formula, theory, minimum Ir–Ir separation [Å]
Σ3 (11-1)/(-1-15)[1-10] asymmetric tilt grain boundary in fcc Ir, DFT-r2SCAN, 2.53